r²SCAN+rVV10 run on a-Sc2O3, one Ne atom, at one cell's lowest site, centred 1.94 Å from the nearest atom of the undisturbed glass, closest contact Ne to O 2.42 Å (remark: not checked against measurements; a learned potential made the glass; bonds of the glass change) finished: solution energy (relative to the free gas, negative if bound) = 0.75 eV, ΔZPE of dissolution = 0.04 eV
PBEsol on r²SCAN geometries run on OsAl (Pm-3m, #221), Fe substituting for Os (Fe_Os) (remark: not checked against measurements) finished: dissolution energy of Fe with elemental bulk Fe and Os as reference states = 0.33 eV
PBEsol on r²SCAN geometries run on Au (Fm-3m), Bi on Au's site (remark: not checked against measurements) finished: Bi defect formation energy (reference: elemental bulk Bi) = 0.35 eV
PBEsol on r²SCAN geometries run on an extra Sn atom in amorphous Si2N2O, charge +2, Fermi level at mid-gap, mean over cells' lowest sites (remark: not checked against measurements; a learned potential made the glass; the guest binds to a flaw of the glass in some cells) finished: solution energy with respect to elemental bulk Sn = 2.59 eV, insertion energy relative to an isolated Sn atom = -0.98 eV
HSE06 on r²SCAN geometries run on interstitial Ge atom in organosilicate glass (SiCOH) with CH3:Si = 1:1, charge +1, Fermi level at mid-gap, mean over cells' lowest sites (remark: not checked against measurements; the glass is a bond-switching model) finished: insertion energy relative to an isolated Ge atom = -0.35 eV
DFT (r2SCAN) run on ZrC (Fm-3m, #225), Pd substituting for Zr (Pd_Zr) (remark: not checked against measurements) finished: dissolution energy of Pd with elemental bulk Pd and Zr as reference states = 5.56 eV
DFT (r2SCAN) run on an extra Fe atom in hydrogenated amorphous silicon carbonitride (SiCN:H) with 39% H, charge 0, mean over cells' lowest sites (remark: not checked against measurements; the glass is a bond-switching model) finished: solution energy with respect to elemental bulk Fe = 2.06 eV, insertion energy relative to an isolated Fe atom = -2.57 eV
RPBE on rescaled r²SCAN geometries run on Cu (Fm-3m, #225), Br–vacancy complex, Br next to 12 Cu, including the vacancy's formation, Br taken from HBr with release of H2 (remark: not checked against measurements) finished: heat of solution without zero-point correction = 2.69 eV, heat of solution with the ZPE correction calculated in r2SCAN = 2.68 eV
PBEsol on r²SCAN geometries run on extra Ni atom in ordinary-density amorphous SiO2 built by bond switching, charge 0, mean over cells' lowest sites (remark: not checked against measurements; the glass is a bond-switching model) finished: solution energy with respect to elemental bulk Ni = 2.93 eV, insertion energy relative to an isolated Ni atom = -2.53 eV
optB86b-vdW on r²SCAN geometries run on Hf (P63/mmc), Bi on Hf's site (remark: not checked against measurements) finished: Bi defect formation energy (reference: elemental bulk Bi) = -0.04 eV
r²SCAN+rVV10 on rescaled r²SCAN geometries run on Ti5Si3 (P63/mcm, #193), bound N–vacancy pair, with the vacancy on the Ti site,, the lowest of the inequivalent Ti sites, N next to 5 Ti, including the vacancy's formation, N taken from N2 gas, removed Ti referred to the pure element (remark: not checked against measurements; a site further from the vacancy may bind it more) finished: heat of solution without zero-point correction = 0.04 eV, heat of solution with the ZPE correction calculated in r2SCAN = 0.05 eV
DFT (r2SCAN) run on Co atom dissolved interstitially in amorphous Na2Si2O5, charge +2, Fermi level at mid-gap, mean over cells' lowest sites (remark: not checked against measurements; a learned potential made the glass) finished: solution energy with respect to elemental bulk Co = 1.23 eV, insertion energy relative to an isolated Co atom = -3.39 eV
r²SCAN+rVV10 on r²SCAN geometries run on extra Sc atom in porous organosilicate glass (SiCOH) with two methyl groups to three Si, charge +2, Fermi level at mid-gap, mean over cells' lowest sites (remark: not checked against measurements; the glass is a bond-switching model) finished: solution energy with respect to elemental bulk Sc = 0.91 eV, insertion energy relative to an isolated Sc atom = -3.29 eV
optB86b-vdW on r²SCAN geometries run on AuAl2 (Fm-3m, #225), Si substituting for Al (Si_Al), rich limits set by the pure elements or spontaneous vacancies, ignoring other compounds (remark: not checked against measurements) finished: defect formation energy of dissolved Si, Au-rich chemical potentials, bulk Si reference = 0.29 eV, defect formation energy of dissolved Si, Al-rich chemical potentials, bulk Si reference = 0.95 eV
PBEsol on rescaled r²SCAN geometries run on NbN (P-6m2, #187), bound Cl–vacancy pair, with the vacancy on the N site,, Cl next to 6 Nb and 8 N, including the vacancy's formation, Cl taken from Cl2 gas, removed N referred to the pure element (remark: not checked against measurements) finished: heat of solution without zero-point correction = 4.31 eV, heat of solution with the ZPE correction calculated in r2SCAN = 4.37 eV
RPBE on r²SCAN geometries run on Ti2CN (I41/amd), Re on Ti's site, an ordered alloy (remark: not checked against measurements) finished: dissolution energy of Re with elemental bulk Re and Ti as reference states = 3.32 eV